crystal, space group, case, theory, remark, result
tetragonal MnPdSrGe2, I-4m2, -, r2SCAN, doubtful: it includes the strain energy of another functional's geometry, ΔHf -0.62 eV atom⁻¹
orthorhombic AuAsTe, Pca21, -, rVV10, without LO-TO splitting, ω_max(Γ) 202 cm^-1
cubic Ti4CO3, Pm-3m, -, WC, -, volume 9.6 Å³ per atom
rhombohedral NbZr3C2N2, R-3m, "Ta atom occupying a Nb lattice site (TaNb), 1 out of 4", HISS, -, electronic density of states near the Fermi level (within about 0.4 eV) 0.252 states/eV per atom
monoclinic Nb2ZrHfS8, C2/m, "Br atom occupying a S lattice site (BrS) (site 1 of 4), 1 out of 16", rVV10, -, electronic density of states near the Fermi level (within about 0.4 eV) 0.324 states/eV per atom
triclinic VTa3O10, P1, -, CHGNet 0.3.0 (machine-learned potential), -, bulk modulus B0 91 GPa
La2GaTe, R-3m, "(11-20) surface, 6.5 Å film", HSE06, -, computed band gap 0.00 eV
(100) orthorhombic Ag2S surface, P212121, 8.8 Å thick film, r²SCAN+D3(BJ), doubtful: it includes the strain energy of another functional's geometry, surface energy γ 0.50 J/m2
trigonal Mo3WS6Te2, P3m1, -, r2SCAN, -, computed widest gap in the density of states around EF 0.450 eV; computed ε(lowest unoccupied) − ε(highest occupied) 0.450 eV
CsRbCa2H6, Fm-3m, -, HSEsol, -, computed band gap 4.17 eV
HgTl2SnI4, C2/m, "(010) surface, 4.6 Å film", PBEsol, -, surface energy γ 0.13 J/m2
ZnHf2C, -, "thin film exposing the (10-10) face, thickness ≈ 8 Å, indices referred to the ordered cell, Pb substituted for the outermost Zn", r2SCAN, doubtful, electronic density of states near the Fermi level (within about 0.2 eV) 0.434 states/eV per atom
(001) monoclinic GaNaAs surface, C2/m, 14.2 Å thick film, LAK, doubtful: it includes the strain energy of another functional's geometry, surface energy γ 0.26 J/m2
triclinic GaIn6As6Sb, P1, "neutral In self-interstitial (In(i)), supercell size: 28 atoms, reference: pure elements", HSE06, doubtful, formation energy 2.60 eV
PdSe, -, "(11-20) film, about 11 Å thick, with Te for the outermost Se", HSE06, doubtful: this k-mesh is coarse for a metal, work function φ 4.99 eV
Sn3TeSe3, P21/m, "(100) surface, 8.8 Å film", SOGGA, doubtful: it includes the strain energy of another functional's geometry, surface energy γ 0.20 J/m2